Computed values

At the optB88-vdW level, YAu (Cmcm) shows a density of states within about 0.2 eV of the Fermi level of 0.700 states/eV per atom and a mean Fermi velocity of 3.819 10⁵ m/s.
At the LDA level, cubic Au2MnMg (#225) shows a density of states within about 0.2 eV of the Fermi level of 0.490 states/eV per atom, a mean Fermi velocity of 7.156 10⁵ m/s, a spin polarisation near the Fermi level of -36.91 % and a largest spin moment on one atom of 3.703 μB.
At the N12 level, orthorhombic CuSrO2 (#65) shows a density of states within about 0.2 eV of the Fermi level of 0.291 states/eV per atom.
At the mBEEF level, rhombohedral Sb3Te4 (#166) (pressure: 3 GPa) shows a density of states within about 0.2 eV of the Fermi level of 0.474 states/eV per atom.
At the LDA level, monoclinic Sb2AsS2 (#12) shows a density of states within about 0.2 eV of the Fermi level of 0.034 states/eV per atom.
At the r²SCAN level, Mo4Ru5Al (P4/mmm) shows a density of states within about 0.2 eV of the Fermi level of 0.931 states/eV per atom.
At the AM05 level, Ba5AuZn4 (P4/mmm) (+1.5% uniaxial strain along [100], other dimensions held) shows a density of states within about 0.2 eV of the Fermi level of 0.811 states/eV per atom.
According to v2-sregTM, Ca2Co2CuO5 (Amm2) (+2% biaxial strain in the (001) plane) (remark: doubtful: the result may owe much to the strain of another method's geometry) has a density of states within about 0.2 eV of the Fermi level of 0.310 states/eV per atom, a spin polarisation near the Fermi level of -37.33 % and a largest spin moment on one atom of 1.656 μB.